Relaxed structures from a DFT study of these cases:
- Fe on Ga's site with added H near the interface of Al2O3 on GaN(0001)
- Fe on Ga's site near the interface of Al2O3 on GaN(0001)

They can include metastable forms and reference structures, such as a clean host or a free molecule. Learned potentials proposed many of the starting structures, and made any amorphous part.

A periodic cell (Al52FeGa74H5N75O79, charge +2), relaxed in r2SCAN:
286
Lattice="11.4785 0 0 -0.4415 11.47 0 -0.3313 -0.3754 23.6772" pbc="T T T"
N 7.858 5.504 0.041
N 8.732 2.47 0.095
N 2.526 4.015 0.072
N 10.951 4.798 0.112
N 6.955 8.555 0.148
N 0.793 10.096 0.055
N 6.528 0.175 0.221
N 0.334 1.691 0.21
N 4.746 6.27 0.17
N 1.688 7.062 0.245
N 3.907 9.366 0.183
N 10.042 7.833 0.284
N 9.154 10.896 0.303
Ga 5.157 1.494 0.661
Ga 2.171 2.206 0.67
Ga 10.461 3.029 0.735
Ga 7.348 3.748 0.661
Ga 4.311 4.474 0.742
Ga 2.559 10.635 0.716
Ga 8.28 0.751 0.815
Ga 1.222 5.245 0.788
Ga 9.571 6.007 0.791
Ga 6.55 6.751 0.764
Ga 3.482 7.577 0.811
Ga 0.34 8.345 0.802
Ga 5.667 9.831 0.816
Ga 10.963 11.34 0.799
Ga 8.675 9.071 0.858
N 8.257 0.717 2.749
N 5.177 1.452 2.665
N 2.132 2.22 2.652
N 10.483 3.002 2.695
N 7.392 3.738 2.674
N 4.308 4.499 2.715
N 1.226 5.267 2.744
N 6.525 6.788 2.732
N 0.351 8.312 2.749
N 2.563 10.633 2.693
N 9.608 6.025 2.754
N 3.433 7.571 2.761
N 8.709 9.07 2.787
N 5.649 9.861 2.764
N 10.944 11.386 2.81
Ga 3.433 0.947 3.332
Ga 0.369 1.788 3.262
Ga 5.639 3.224 3.326
Ga 0.847 10.068 3.305
Ga 9.084 10.869 3.293
Ga 6.489 0.196 3.359
Ga 8.718 2.499 3.355
Ga 2.557 3.994 3.353
Ga 10.937 4.769 3.38
Ga 7.837 5.504 3.354
Ga 4.762 6.277 3.352
Ga 1.676 7.04 3.39
Ga 10.055 7.804 3.378
Ga 6.942 8.561 3.397
Ga 3.877 9.359 3.367
Ga 11.353 -0.062 5.301
N 6.514 0.186 5.317
N 3.413 0.936 5.313
N 0.356 1.747 5.262
N 8.745 2.471 5.32
N 5.644 3.225 5.296
N 2.538 3.991 5.322
N 10.943 4.753 5.344
N 7.853 5.521 5.314
N 4.757 6.295 5.312
N 10.069 7.819 5.347
N 6.961 8.59 5.347
N 3.852 9.368 5.338
N 0.791 10.101 5.296
N 9.126 10.871 5.284
N 1.655 7.06 5.358
Ga 5.186 1.452 5.946
Ga 7.408 3.742 5.949
Ga 4.319 4.503 5.924
Ga 6.53 6.793 5.949
Ga 8.277 0.697 5.956
Ga 2.111 2.214 5.974
Ga 10.499 2.974 5.981
Ga 1.224 5.266 5.989
Ga 9.612 6.026 5.965
Ga 3.436 7.566 5.954
Ga 0.339 8.338 5.976
Ga 8.736 9.083 5.968
Ga 5.632 9.874 5.955
Ga 2.532 10.637 5.961
H -0.22 11.286 7.235
N 8.323 0.657 7.91
N 5.169 1.43 7.896
N 2.098 2.201 7.937
N 10.542 2.928 7.946
N 7.431 3.731 7.901
N 4.324 4.505 7.869
N 9.633 6.034 7.92
N 6.555 6.81 7.894
N 3.441 7.564 7.904
N 8.774 9.094 7.918
N 5.625 9.882 7.905
N 1.221 5.274 7.965
N 0.391 8.402 7.995
N 2.452 10.586 7.972
N -0.402 11.293 8.238
Ga 5.645 3.229 8.508
Ga 4.789 6.288 8.497
Ga 6.975 8.608 8.522
Ga 6.52 0.197 8.563
Ga 3.421 0.949 8.611
Ga 8.749 2.447 8.557
Ga 2.589 3.99 8.554
Ga 10.914 4.749 8.596
Ga 7.855 5.526 8.565
Ga 1.717 7.044 8.607
Ga 10.053 7.796 8.617
Ga 3.883 9.332 8.562
Ga 9.163 10.85 8.626
Ga 0.391 1.728 8.72
Fe 0.87 10.012 8.692
N 5.644 3.252 10.426
N 4.794 6.318 10.414
N 7.002 8.665 10.447
N 6.501 0.246 10.5
N 3.409 0.927 10.546
N 8.754 2.447 10.488
N 2.614 3.971 10.508
N 7.828 5.533 10.521
N 3.87 9.368 10.485
N 0.821 10.012 10.524
N 9.218 10.884 10.548
N 10.885 4.744 10.561
N 1.714 7.022 10.572
N 10.078 7.755 10.551
N 0.361 1.653 10.673
Ga 1.236 5.205 11.024
Ga 7.402 3.72 11.058
Ga 4.394 4.555 11.081
Ga 6.523 6.865 11.084
Ga 3.51 7.579 11.109
Ga 8.774 9.106 11.125
Ga 5.653 9.922 11.078
Ga 8.279 0.675 11.204
Ga 5.17 1.522 11.175
Ga 2.151 2.221 11.249
Ga 10.474 2.94 11.183
Ga 2.585 10.615 11.221
Ga 9.54 6.014 11.298
Ga 0.344 8.199 11.284
Ga -0.516 11.288 11.307
H 8.308 0.596 12.732
O 1.111 5.026 12.846
O 6.596 7.396 12.837
O 4.809 1.928 12.938
O 7.326 3.367 12.872
O 4.789 4.779 12.915
O 3.894 7.511 12.898
O 9.088 8.953 12.935
O 5.338 10.01 12.881
O 1.849 2.459 13.066
O 10.397 3.009 13.098
O 9.046 6.128 13.141
O -0.205 10.673 13.053
O 2.564 10.829 13.081
O 0.242 7.84 13.165
Al 8.147 7.667 13.687
Al 5.612 3.304 13.752
Al 0.511 3.597 13.819
Al 5.306 8.396 13.824
Al 8.722 2.91 13.908
Al 4.049 6.067 13.927
Al 0.858 6.372 13.96
Al 4.171 10.917 13.953
Al 10.578 9.186 14.097
Al 1.146 11.134 14.314
Al 2.846 2.399 14.555
O 8.663 1.331 14.752
O -0.271 5.222 14.835
O 2.45 6.191 14.764
Al 9.357 5.737 14.93
O 6.974 8.632 14.858
O 5.55 0.484 15.019
O 4.132 3.594 14.992
O 4.258 9.436 14.976
O 5.097 6.869 15.066
O 9.668 7.628 15.103
O 3.062 0.723 15.201
O 0.42 0.78 15.161
O 6.673 2.984 15.221
O 8.989 4.023 15.198
O 0.71 9.616 15.224
O 9.45 10.251 15.21
Al 10.148 0.507 15.381
O 1.369 3.141 15.377
Al 7.039 1.181 15.603
O 7.544 5.957 15.644
Al 7.967 9.652 15.95
Al 6.513 7.328 16.138
Al 7.468 4.234 16.293
Al 4.52 0.845 16.51
Al 2.439 6.505 16.511
Al 0.628 1.982 16.646
Al -0.142 5.082 16.646
O 7.271 11.108 16.571
Al 4.347 3.97 16.724
Al 4.083 9.172 16.668
O 10.335 1.456 16.846
O 2.604 8.228 16.844
O 0.752 6.536 16.869
Al 0.981 9.085 16.888
O 9.742 5.832 16.962
Al 9.627 7.616 17.033
O 7.978 8.279 17.084
O 6.158 1.456 17.215
O 3.813 2.37 17.265
O 5.924 4.539 17.357
O 3.225 5.214 17.415
O 5.337 8.067 17.356
O 10.768 8.916 17.432
O 0.006 3.571 17.519
O 3.987 10.764 17.469
O 8.505 3.831 17.779
Al 9.559 2.468 18.036
Al 7.151 0.381 18.092
O 1.525 1.401 18.118
O 1.557 9.856 18.471
Al 9.059 5.368 18.702
O 8.498 1.2 18.772
Al 3.283 2.322 18.952
O 9.698 7.228 19.002
Al 5.073 7.687 19.069
Al 10.275 9.324 19.111
Al 1.537 -0.019 19.203
Al 5.888 4.647 19.185
O 5.911 10.808 19.263
O -0.626 11.036 19.305
Al 0.31 3.48 19.393
O 2.133 3.683 19.361
Al 2.927 5.329 19.374
O 4.647 6.02 19.42
O 1.667 6.652 19.45
O 3.747 8.822 19.439
O 8.687 10.133 19.371
Al 4.098 10.662 19.367
O 10.567 2.207 19.508
O 10.701 4.967 19.467
O 3.395 0.611 19.608
Al 9.868 0.512 19.688
O 4.8 3.281 19.656
O 7.526 5.219 19.703
Al 1.941 8.455 19.652
Al -0.196 6.679 19.82
O 6.499 8.107 19.945
Al 7.116 9.7 19.875
O 0.108 8.518 20.084
O 1.578 -0.274 21.142
O 6.721 2.085 21.338
O 0.532 3.626 21.317
O 3.037 5.152 21.303
O 3.982 10.63 21.332
O 9.329 0.639 21.424
Al 5.232 2.946 21.531
O 5.8 4.773 21.537
O 2.032 8.654 21.479
O 3.408 2.296 21.557
O 8.955 3.867 21.577
Al 7.595 5.138 21.636
O 10.79 6.333 21.562
O 7.245 9.764 21.649
Al 3.168 0.467 21.659
O 8.018 6.924 21.728
O 4.829 7.644 21.747
O 10.031 9.274 21.761
Al 0.471 9.599 21.759
Al 8.34 2.142 21.878
Al 2.234 3.652 21.851
Al 10.603 4.532 21.896
Al 6.628 8.073 21.88
Al 4.475 5.901 21.979
Al 3.664 9.005 21.998
Al 9.626 7.533 22.131
Al 8.767 10.487 22.147
H 6.217 -0.233 22.876
H -0.023 1.274 22.865
H 1.363 6.708 22.901
N 3.094 0.519 23.643
N 5.258 2.871 23.654

A periodic cell (Al52FeGa74H5N75O79, charge +2), relaxed in r2SCAN:
286
Lattice="11.4785 0 0 -0.4415 11.47 0 -0.3313 -0.3754 23.6772" pbc="T T T"
N 7.858 5.494 0.042
N 0.792 10.085 0.038
N 8.739 2.457 0.114
N 2.525 4.002 0.086
N 10.951 4.784 0.13
N 6.539 0.173 0.234
N 0.337 1.689 0.191
N 4.749 6.259 0.167
N 1.683 7.054 0.245
N 6.963 8.551 0.152
N 3.904 9.361 0.188
N 10.039 7.828 0.291
N 9.151 10.887 0.284
Ga 5.159 1.483 0.664
Ga 2.159 2.192 0.695
Ga 7.353 3.735 0.667
Ga 4.313 4.464 0.744
Ga 2.545 10.624 0.728
Ga 8.3 0.732 0.844
Ga 10.473 3.007 0.763
Ga 1.223 5.238 0.797
Ga 9.571 6.001 0.796
Ga 6.554 6.747 0.763
Ga 3.48 7.566 0.8
Ga 0.338 8.347 0.81
Ga 5.671 9.827 0.811
Ga 10.961 11.339 0.778
Ga 8.682 9.082 0.877
N 5.185 1.439 2.672
N 2.114 2.197 2.683
N 10.506 2.967 2.727
N 7.398 3.725 2.68
N 4.307 4.485 2.718
N 1.228 5.258 2.749
N 6.53 6.785 2.732
N 3.435 7.552 2.747
N 2.541 10.616 2.709
N 10.946 11.379 2.73
N 8.288 0.69 2.781
N 9.611 6.009 2.756
N 0.349 8.314 2.754
N 8.724 9.089 2.811
N 5.653 9.855 2.758
Ga 3.434 0.931 3.324
Ga 0.354 1.693 3.348
Ga 5.643 3.214 3.322
Ga 7.838 5.496 3.349
Ga 4.764 6.267 3.343
Ga 3.878 9.342 3.33
Ga 0.778 10.101 3.338
Ga 6.51 0.183 3.355
Ga 8.729 2.483 3.361
Ga 2.551 3.974 3.351
Ga 10.94 4.744 3.377
Ga 1.672 7.039 3.374
Ga 10.054 7.795 3.373
Ga 6.956 8.564 3.392
Ga 9.177 10.882 3.384
N 6.522 0.181 5.32
N 3.423 0.904 5.326
N 0.358 1.677 5.336
N 8.749 2.465 5.33
N 5.645 3.219 5.298
N 2.542 3.976 5.328
N 10.943 4.738 5.345
N 7.848 5.515 5.311
N 4.759 6.284 5.309
N 1.66 7.042 5.344
N 10.057 7.799 5.345
N 6.961 8.587 5.346
N 3.878 9.331 5.301
N 0.755 10.083 5.288
N 9.189 10.876 5.354
Ga 2.521 10.562 5.822
Ga 5.193 1.444 5.926
Ga 7.416 3.736 5.937
Ga 4.321 4.497 5.915
Ga 6.53 6.792 5.939
Ga 3.435 7.55 5.934
Ga 0.334 8.316 5.941
Ga 5.636 9.871 5.939
Ga 8.294 0.682 5.952
Ga 2.116 2.195 5.957
Ga 10.514 2.953 5.975
Ga 1.22 5.257 5.97
Ga 9.608 6.012 5.955
Ga 8.736 9.084 5.962
Ga -0.522 11.366 5.953
N 2.318 10.432 7.847
H 2.598 -0.026 7.89
N 8.315 0.668 7.915
N 5.232 1.486 7.892
N 2.119 2.212 7.949
N 10.551 2.924 7.949
N 7.456 3.754 7.896
N 4.319 4.523 7.871
N 9.619 6.02 7.914
N 6.538 6.822 7.89
N 3.418 7.592 7.893
N 8.743 9.088 7.92
N 5.6 9.909 7.897
N 1.203 5.294 7.954
N 0.321 8.366 7.964
N -0.452 11.294 7.98
Ga 5.697 3.304 8.506
Ga 2.565 4.053 8.546
Ga 4.771 6.317 8.489
Ga 6.953 8.623 8.514
Ga 3.87 9.356 8.546
Ga 6.538 0.205 8.571
Ga 8.758 2.451 8.552
Ga 10.903 4.744 8.591
Ga 7.849 5.546 8.561
Ga 1.69 7.071 8.59
Ga 10.013 7.78 8.602
Fe 0.678 10.005 8.633
Ga 9.176 10.857 8.587
Ga 0.375 1.664 8.667
Ga 3.594 1.347 8.772
N 5.634 3.265 10.431
N 4.771 6.336 10.408
N 6.971 8.682 10.442
N 6.492 0.26 10.509
N 8.745 2.458 10.485
N 2.6 3.988 10.503
N 7.808 5.547 10.519
N 10.048 7.756 10.541
N 3.842 9.394 10.463
N 0.785 10.021 10.46
N 9.207 10.886 10.521
N 3.422 0.967 10.59
N 0.354 1.637 10.64
N 10.873 4.749 10.558
N 1.691 7.042 10.557
Ga 1.217 5.226 11.021
Ga 7.401 3.735 11.062
Ga 4.382 4.574 11.084
Ga 6.502 6.881 11.08
Ga 3.485 7.599 11.099
Ga 8.75 9.112 11.11
Ga 5.628 9.936 11.084
Ga 8.285 0.679 11.193
Ga 5.208 1.539 11.235
Ga 10.471 2.94 11.167
Ga 2.544 10.621 11.182
Ga 2.112 2.247 11.256
Ga 9.523 6.02 11.298
Ga 0.308 8.207 11.266
Ga -0.542 11.287 11.293
H 8.321 0.594 12.722
O 1.106 5.037 12.841
O 6.572 7.414 12.831
O 7.315 3.37 12.873
O 4.779 4.797 12.915
O 3.871 7.529 12.887
O 9.068 8.957 12.921
O 5.297 10.032 12.88
O 4.795 1.952 12.969
O -0.222 10.667 13.031
O 2.532 10.838 13.041
O 1.837 2.472 13.064
O 10.396 3.013 13.086
O 9.026 6.133 13.138
O 0.223 7.843 13.148
Al 8.126 7.676 13.68
Al 5.607 3.33 13.771
Al 0.503 3.611 13.824
Al 5.282 8.42 13.823
Al 8.721 2.915 13.902
Al 4.032 6.088 13.921
Al 0.846 6.382 13.957
Al 4.123 10.944 13.966
Al 10.558 9.181 14.088
Al 1.125 11.128 14.291
Al 2.85 2.399 14.546
O 8.659 1.337 14.742
O -0.278 5.221 14.831
O 2.436 6.202 14.762
Al 9.343 5.746 14.929
O 6.958 8.646 14.852
O 5.556 0.483 15.019
O 4.126 3.607 14.993
O 4.225 9.45 14.974
O 0.416 0.779 15.146
O 5.082 6.889 15.056
O 9.657 7.636 15.093
O 3.08 0.704 15.158
O 6.667 2.99 15.227
O 8.981 4.03 15.19
O 0.697 9.613 15.21
O 9.44 10.255 15.196
Al 10.142 0.508 15.374
O 1.372 3.134 15.372
Al 7.041 1.185 15.604
O 7.526 5.96 15.634
Al 7.961 9.658 15.945
Al 6.5 7.336 16.132
Al 7.463 4.239 16.297
Al 4.532 0.844 16.514
Al 2.425 6.506 16.512
Al 0.624 1.98 16.642
Al -0.158 5.084 16.648
O 7.278 11.117 16.57
Al 4.342 3.973 16.728
Al 4.068 9.174 16.669
O 10.333 1.454 16.837
O 2.589 8.229 16.839
O 9.725 5.838 16.947
O 0.737 6.537 16.865
Al 0.969 9.092 16.882
Al 9.617 7.622 17.036
O 7.967 8.281 17.074
O 6.161 1.457 17.218
O 3.809 2.365 17.255
O 5.92 4.54 17.362
O 3.219 5.217 17.41
O 5.325 8.067 17.35
O 10.756 8.925 17.428
O -0.003 3.567 17.508
O 3.983 10.767 17.468
O 8.507 3.832 17.773
Al 9.566 2.472 18.032
Al 7.157 0.383 18.096
O 1.525 1.389 18.101
O 1.549 9.855 18.464
Al 9.054 5.37 18.701
O 8.502 1.207 18.769
Al 3.283 2.317 18.947
O 9.692 7.228 18.993
Al 5.068 7.684 19.066
Al 10.271 9.326 19.114
Al 1.535 -0.021 19.202
Al 5.885 4.643 19.196
O 2.13 3.678 19.346
O 5.909 10.806 19.258
O -0.629 11.037 19.307
Al 0.308 3.487 19.394
O 10.705 4.973 19.441
Al 2.922 5.324 19.378
O 4.641 6.016 19.42
O 1.666 6.647 19.447
O 3.744 8.822 19.428
O 8.68 10.134 19.362
Al 4.096 10.662 19.371
O 10.575 2.207 19.503
O 3.391 0.609 19.603
Al 1.939 8.452 19.646
Al 9.867 0.516 19.689
O 4.797 3.272 19.654
O 7.528 5.212 19.704
Al -0.201 6.677 19.819
O 6.497 8.099 19.937
Al 7.111 9.692 19.869
O 0.107 8.512 20.076
O 1.579 -0.281 21.139
O 6.726 2.083 21.346
O 0.533 3.635 21.316
O 3.036 5.14 21.303
O 3.977 10.627 21.331
O 9.326 0.635 21.421
Al 5.232 2.937 21.539
O 5.799 4.766 21.528
O 2.034 8.647 21.471
O 3.405 2.29 21.562
O 8.959 3.859 21.583
Al 7.596 5.129 21.641
O 10.778 6.321 21.559
O 7.236 9.759 21.641
Al 3.162 0.461 21.672
O 8.015 6.917 21.727
O 4.827 7.641 21.746
O 10.023 9.263 21.747
Al 0.471 9.592 21.759
Al 8.343 2.134 21.896
Al 2.232 3.644 21.867
Al 10.602 4.523 21.921
Al 6.628 8.068 21.883
Al 4.475 5.894 21.976
Al 3.661 9.003 22.003
Al 9.62 7.527 22.139
Al 8.76 10.479 22.138
H -0.014 1.299 22.846
H 6.244 -0.228 22.889
H 1.349 6.699 22.901
N 3.091 0.51 23.656
N 5.26 2.862 23.657

A periodic cell (Al52FeGa74H5N75O79, charge +3, net moment 1 μB), relaxed in r2SCAN:
286
Lattice="11.4785 0 0 -0.4415 11.47 0 -0.3313 -0.3754 23.6772" pbc="T T T"
N 7.857 5.495 0.046
N 0.794 10.085 0.044
N 8.739 2.458 0.117
N 2.525 4.003 0.083
N 10.95 4.785 0.133
N 6.539 0.173 0.236
N 0.337 1.69 0.193
N 4.749 6.259 0.17
N 1.683 7.055 0.248
N 6.963 8.551 0.156
N 3.905 9.361 0.189
N 10.038 7.829 0.296
N 9.151 10.889 0.287
Ga 5.16 1.484 0.66
Ga 2.16 2.194 0.689
Ga 7.352 3.736 0.665
Ga 4.313 4.464 0.741
Ga 2.547 10.625 0.723
Ga 8.3 0.733 0.842
Ga 10.473 3.008 0.761
Ga 1.223 5.237 0.792
Ga 9.57 6 0.795
Ga 6.555 6.747 0.762
Ga 3.481 7.566 0.796
Ga 0.338 8.347 0.808
Ga 5.672 9.827 0.808
Ga 10.961 11.34 0.774
Ga 8.682 9.084 0.876
N 5.186 1.44 2.674
N 2.114 2.199 2.684
N 10.505 2.968 2.728
N 7.398 3.726 2.683
N 4.307 4.486 2.719
N 1.227 5.258 2.75
N 6.53 6.786 2.735
N 2.544 10.617 2.714
N 10.946 11.381 2.733
N 8.289 0.691 2.784
N 9.611 6.01 2.76
N 3.436 7.553 2.75
N 0.349 8.315 2.759
N 8.725 9.09 2.815
N 5.654 9.855 2.76
Ga 3.437 0.936 3.313
Ga 0.354 1.697 3.34
Ga 5.644 3.216 3.318
Ga 2.552 3.976 3.346
Ga 7.838 5.496 3.347
Ga 4.766 6.267 3.339
Ga 3.882 9.341 3.32
Ga 0.779 10.103 3.322
Ga 6.511 0.185 3.351
Ga 8.728 2.485 3.358
Ga 10.94 4.745 3.373
Ga 1.674 7.037 3.365
Ga 10.052 7.795 3.364
Ga 6.956 8.564 3.388
Ga 9.177 10.884 3.378
N 6.524 0.182 5.321
N 3.423 0.908 5.329
N 0.359 1.68 5.337
N 8.748 2.466 5.332
N 5.645 3.22 5.3
N 2.541 3.98 5.329
N 10.943 4.739 5.347
N 7.848 5.517 5.315
N 4.759 6.285 5.311
N 1.661 7.042 5.346
N 10.058 7.801 5.349
N 6.963 8.588 5.348
N 3.881 9.331 5.307
N 0.761 10.087 5.288
N 9.193 10.877 5.36
Ga 2.53 10.566 5.78
Ga 8.295 0.685 5.948
Ga 5.197 1.446 5.923
Ga 7.415 3.737 5.934
Ga 4.322 4.498 5.911
Ga 6.53 6.793 5.936
Ga 3.437 7.548 5.929
Ga 0.337 8.318 5.901
Ga 5.641 9.874 5.934
Ga -0.519 11.37 5.934
Ga 2.115 2.203 5.951
Ga 10.512 2.955 5.97
Ga 1.218 5.256 5.965
Ga 9.608 6.011 5.95
Ga 8.735 9.085 5.958
H 2.471 -0.006 7.776
N 8.319 0.666 7.915
N 5.224 1.479 7.891
N 2.116 2.205 7.947
N 10.549 2.922 7.948
N 7.451 3.752 7.897
N 4.316 4.525 7.869
N 9.621 6.024 7.915
N 6.535 6.824 7.891
N 3.409 7.601 7.892
N 8.741 9.088 7.922
N 5.595 9.912 7.895
N 2.272 10.468 7.887
N 1.201 5.297 7.955
N 0.325 8.403 7.961
N -0.437 11.274 7.989
Ga 5.688 3.299 8.504
Ga 2.568 4.046 8.545
Ga 4.771 6.315 8.489
Ga 6.946 8.622 8.517
Ga 3.875 9.355 8.544
Ga 6.538 0.208 8.569
Ga 8.754 2.452 8.552
Ga 10.901 4.743 8.595
Ga 7.843 5.543 8.562
Ga 1.705 7.054 8.602
Ga 9.983 7.777 8.615
Ga 9.168 10.854 8.591
Ga 0.375 1.676 8.668
Fe 0.672 9.977 8.672
Ga 3.58 1.304 8.756
N 5.631 3.267 10.428
N 4.767 6.339 10.407
N 6.968 8.685 10.443
N 0.796 10.022 10.417
N 6.491 0.261 10.508
N 8.743 2.457 10.484
N 2.6 3.988 10.5
N 7.805 5.548 10.519
N 10.046 7.757 10.546
N 3.836 9.395 10.457
N 9.211 10.883 10.522
N 3.42 0.967 10.585
N 0.353 1.639 10.637
N 10.871 4.752 10.56
N 1.688 7.043 10.56
Ga 1.216 5.215 11.031
Ga 7.397 3.735 11.062
Ga 4.383 4.575 11.087
Ga 6.499 6.881 11.086
Ga 3.487 7.599 11.107
Ga 8.742 9.115 11.126
Ga 5.633 9.941 11.092
Ga 8.278 0.685 11.198
Ga 5.211 1.546 11.232
Ga 10.464 2.947 11.175
Ga 2.586 10.641 11.199
Ga -0.131 -0.144 11.318
Ga 2.117 2.25 11.256
Ga 9.514 6.011 11.311
Ga 0.293 8.158 11.298
H 8.33 0.574 12.724
O 1.106 5.03 12.846
O 6.572 7.421 12.831
O 7.311 3.357 12.867
O 4.786 4.795 12.913
O 3.872 7.534 12.89
O 9.071 8.947 12.926
O 5.282 10.042 12.879
O 4.785 1.946 12.965
O -0.206 10.642 13.001
O 2.524 10.821 13.037
O 1.835 2.461 13.057
O 10.394 3.008 13.085
O 9.027 6.129 13.142
O 0.225 7.823 13.159
Al 8.122 7.669 13.693
Al 5.606 3.322 13.775
Al 0.502 3.601 13.832
Al 5.281 8.431 13.833
Al 8.714 2.915 13.909
Al 4.045 6.089 13.921
Al 0.855 6.366 13.979
Al 4.113 10.959 13.985
Al 10.551 9.161 14.113
Al 1.127 11.114 14.301
Al 2.858 2.384 14.537
O 8.661 1.333 14.737
O -0.271 5.205 14.838
O 2.452 6.189 14.759
Al 9.349 5.744 14.94
O 6.958 8.652 14.852
O 5.563 0.493 15.025
O 4.131 3.593 14.989
O 4.228 9.46 14.98
O 3.091 0.68 15.135
O 0.415 0.766 15.137
O 5.086 6.896 15.055
O 9.658 7.637 15.094
O 6.677 2.99 15.222
O 8.979 4.031 15.19
O 0.686 9.593 15.202
O 9.439 10.257 15.191
Al 10.142 0.511 15.381
O 1.385 3.115 15.363
Al 7.05 1.187 15.611
O 7.53 5.968 15.631
Al 7.961 9.662 15.948
Al 6.502 7.34 16.138
Al 7.462 4.243 16.296
Al 4.548 0.846 16.527
Al 2.442 6.513 16.507
Al 0.632 1.99 16.646
O 7.286 11.123 16.574
Al 4.337 3.97 16.726
Al -0.144 5.106 16.659
Al 4.075 9.182 16.677
O 10.339 1.48 16.828
O 0.739 6.584 16.816
O 2.604 8.231 16.833
O 9.732 5.841 16.944
Al 0.963 9.052 16.878
Al 9.61 7.622 17.051
O 7.963 8.283 17.074
O 6.172 1.464 17.223
O 3.809 2.36 17.251
O 5.917 4.542 17.355
O 3.209 5.211 17.407
O 5.328 8.07 17.354
O 10.745 8.929 17.426
O 0.035 3.588 17.507
O 3.992 10.772 17.475
O 8.508 3.837 17.77
Al 9.557 2.472 18.035
Al 7.16 0.384 18.103
O 1.532 1.386 18.096
O 1.544 9.842 18.456
Al 9.053 5.37 18.706
O 8.507 1.205 18.772
Al 3.284 2.314 18.947
O 9.687 7.223 18.992
Al 5.068 7.684 19.07
Al 10.277 9.339 19.113
Al 1.542 -0.027 19.193
Al 5.883 4.642 19.192
O 5.914 10.806 19.264
O -0.624 11.045 19.303
Al 0.313 3.493 19.393
O 2.136 3.675 19.357
O 10.705 4.976 19.439
Al 2.92 5.325 19.379
O 4.638 6.015 19.415
O 1.657 6.647 19.431
O 3.744 8.823 19.432
O 8.685 10.136 19.37
Al 4.103 10.662 19.38
O 10.578 2.214 19.495
O 3.392 0.605 19.605
O 4.8 3.269 19.65
Al 1.938 8.451 19.646
Al 9.874 0.523 19.695
O 7.525 5.21 19.704
Al -0.207 6.679 19.826
O 6.498 8.098 19.94
Al 7.116 9.691 19.874
O 0.103 8.512 20.078
O 1.581 -0.286 21.138
O 6.726 2.079 21.349
O 0.531 3.637 21.316
O 3.033 5.146 21.304
O 3.979 10.626 21.336
O 9.332 0.639 21.425
Al 5.232 2.935 21.533
O 5.797 4.764 21.53
O 2.032 8.64 21.472
O 3.408 2.289 21.563
O 8.957 3.859 21.584
Al 7.594 5.129 21.639
O 10.776 6.322 21.563
O 7.238 9.759 21.646
Al 3.162 0.461 21.669
O 8.014 6.916 21.731
O 4.828 7.64 21.748
O 10.027 9.264 21.755
Al 0.472 9.59 21.759
Al 8.343 2.135 21.897
Al 2.233 3.645 21.86
Al 10.601 4.522 21.922
Al 6.628 8.068 21.883
Al 4.475 5.894 21.977
Al 3.66 9 22.001
Al 9.619 7.528 22.142
Al 8.762 10.481 22.139
H -0.015 1.3 22.847
H 6.245 -0.228 22.891
H 1.35 6.7 22.904
N 3.091 0.511 23.658
N 5.261 2.862 23.66
